Simulation summary

r²SCAN+rVV10 run on GeS2 (I-43m) finished: magnetic moment per atom = 0.00 μ_B/atom
r²SCAN run on cubic Ga₁₂ReTb₄ (Im-3m) (remark: 4f moments left out) finished: magnetic moment per atom = 0.00 μ_B/atom
r²SCAN+rVV10 run on cubic ordered In₀.₇₅Al₀.₂₅Sb (P-43m) finished: magnetic moment per atom = 0.00 μ_B/atom
r²SCAN run on BaCaSn2 (Pmn21) finished: magnetic moment per atom = 0.00 μ_B/atom
r²SCAN+rVV10 run on dhcp lanthanum (P6₃/mmc) finished: magnetic moment per atom = 0.00 μ_B/atom
r²SCAN+rVV10 run on IrIn15Sb16 (I-4m2) finished: magnetic moment per atom = 0.00 μ_B/atom
r²SCAN run on LiBeGaAs2 (P-4m2) finished: magnetic moment per atom = 0.00 μ_B/atom
r²SCAN run on tetragonal Ca₄LaPd₁₅ (P4/mmm) finished: magnetic moment per atom = 0.00 μ_B/atom
r²SCAN run on orthorhombic gallium tantalate (P2₁2₁2) finished: magnetic moment per atom = 0.00 μ_B/atom
r²SCAN+rVV10 run on HfSiSe (P4/nmm) finished: magnetic moment per atom = 0.00 μ_B/atom
HSE06 run on Ba3Hf2TaNbO12 (R3m) finished: magnetic moment per atom = 0.00 μ_B/atom
r²SCAN run on tetragonal Ga₃GeNa (P4/mmm) finished: magnetic moment per atom = 0.00 μ_B/atom
r²SCAN run on Ni2Cu49Ge6 (R-3) finished: magnetic moment per atom = 0.00 μ_B/atom
HSE06 run on hexagonal GeNi₆Se₂ (P-62m) finished: magnetic moment per atom = 0.21 μ_B/atom
r²SCAN run on trigonal PdTe₈Ti₄ (P3m1) finished: magnetic moment per atom = 0.00 μ_B/atom
r²SCAN run on ScGaN2 (P3m1) finished: magnetic moment per atom = 0.00 μ_B/atom
r²SCAN run on orthorhombic BeF₄Hg (Ama2) finished: magnetic moment per atom = 0.00 μ_B/atom
r²SCANh run on NiHfW3O12 (R-3) (remark: the magnetic order is undecided) finished: magnetic moment per atom = 0.12 μ_B/atom
r²SCAN run on rhombohedral Ag₃O₁₂PbRu₄ (R3m) finished: magnetic moment per atom = 0.03 μ_B/atom
r²SCAN run on rhombohedral CaHg₂O₂ (R-3m) finished: magnetic moment per atom = 0.00 μ_B/atom
r²SCAN run on hexagonal Hf₃Ti₅V (P-62m) finished: magnetic moment per atom = 0.09 μ_B/atom
r²SCAN run on monoclinic Au₂C₃V₄ (C2/m) finished: magnetic moment per atom = 0.00 μ_B/atom
r²SCAN run on trigonal Co₃Mn₂Pt₇ (P-3m1) finished: magnetic moment per atom = 1.30 μ_B/atom
r²SCAN run on hexagonal ε-niobium nitride finished: magnetic moment per atom = 0.00 μ_B/atom